Computed values

With HSE06, we obtain for GaMo3Se3 (space group P-3) a computed band gap of 0.0 eV. With r²SCANh, we obtain for BaCrRuH6 (space group Cc, #9) a computed band gap of 1.8 eV. Calculations on K2BaSnTe4 (space group I-42m, #121) with r²SCAN+rVV10 yield a computed band gap of 1.1 eV. With r²SCANh, we obtain for Ba2SnTcO6 (space group P4/mmm, #123) a computed band gap of 1.6 eV. Calculations on CaLaThB3N6 (space group P-1, #2) with HSE06 yield a computed band gap of 3.4 eV. Calculations on Ca3SnO4 (space group C2/m, #12) with r2SCAN yield a computed band gap of 1.2 eV. With r2SCAN, we obtain for Nb2MoO6 (space group P-421m) a computed band gap of 0.3 eV. With HSE06, we obtain for Hg2TeI2 (space group I-42d) a computed band gap of 0.9 eV.